{"formula": "amorphous In-Zn oxide (In:Zn = 1:2)", "case": "O atom (neighbours Zn at 1.96 Å (which has 4 O), Zn at 2.02 Å (4 O), Zn at 2.02 Å (5 O), In at 2.16 Å (5 O); 2.48 Å from the defect) at interstitial H (charge 0; as H on metal; nearest metals Zn at 1.7 Å, In at 2.1 Å, In at 2.5 Å, Zn at 2.9 Å and Zn at 3.0 Å)", "xc": "LAK on r2SCAN geometries", "remark": "a learned potential made the glass; the structure isn't a minimum in HSE06; this form is never the stable one in HSE06", "A_iso(¹⁷O) [MHz]": -32.2, "¹⁷O hyperfine principal value (smallest in magnitude) [MHz]": -9.1, "principal ¹⁷O HFCC (middle in magnitude) [MHz]": -9.3, "largest-magnitude principal value of the ¹⁷O hyperfine tensor [MHz]": -78.1}
{"formula": "a-InGaZnO4 (cooling rate 3 K/ps)", "case": "O atom (neighbours Ga at 1.90 Å (which has 3 O), Zn at 1.95 Å (4 O), Zn at 2.00 Å (4 O), Zn at 2.05 Å (4 O); 2.84 Å from the defect) at an O vacancy (charge +1; the missing O was bonded to 1 Ga and 3 Zn; nearest metals Ga at 1.9 Å, Zn at 2.1 Å, Zn at 2.8 Å, Zn at 3.1 Å and Ga at 3.3 Å)", "xc": "LAK on r2SCAN geometries", "remark": "not checked against measurements; a learned potential made the glass; it may ionize in a larger cell; this form is never the stable one in HSE06", "A_iso(¹⁷O) [MHz]": -67.0, "¹⁷O hyperfine principal value (smallest in magnitude) [MHz]": -55.3, "principal ¹⁷O HFCC (middle in magnitude) [MHz]": -55.5, "largest-magnitude principal value of the ¹⁷O hyperfine tensor [MHz]": -90.2}
{"formula": "amorphous Ga-Zn oxide (Ga:Zn = 5:1)", "case": "O atom (neighbours Ga at 1.89 Å (which has 4 O), Ga at 1.89 Å (4 O), Ga at 1.90 Å (4 O); 2.45 Å from the defect) at an O vacancy (charge +1; the missing O was bonded to 3 Ga; nearest metals Ga at 1.8 Å, Ga at 2.0 Å, Ga at 2.3 Å, Ga at 3.2 Å and Ga at 3.7 Å)", "xc": "LAK on r2SCAN geometries", "remark": "not checked against measurements; a learned potential made the glass; this form is never the stable one in HSE06", "A_iso(¹⁷O) [MHz]": -83.0, "¹⁷O hyperfine principal value (smallest in magnitude) [MHz]": -73.0, "principal ¹⁷O HFCC (middle in magnitude) [MHz]": -74.0, "largest-magnitude principal value of the ¹⁷O hyperfine tensor [MHz]": -104}
{"formula": "indium gallium oxide (amorphous, 3 In per 1 Ga)", "case": "O atom (neighbours Ga at 2.02 Å (which has 4 O), In at 2.16 Å (5 O), In at 2.22 Å (5 O), In at 2.26 Å (5 O); 2.65 Å from the defect) at an O vacancy (charge +1; the missing O was bonded to 4 In; nearest metals In at 2.2 Å, In at 2.3 Å, In at 2.3 Å, In at 2.4 Å and In at 3.6 Å)", "xc": "LAK on r2SCAN geometries", "remark": "not checked against measurements; a learned potential made the glass; it may ionize in a larger cell; this form is never the stable one in HSE06", "A_iso(¹⁷O) [MHz]": -63.7, "¹⁷O hyperfine principal value (smallest in magnitude) [MHz]": -56.7, "principal ¹⁷O HFCC (middle in magnitude) [MHz]": -57.0, "largest-magnitude principal value of the ¹⁷O hyperfine tensor [MHz]": -77.5}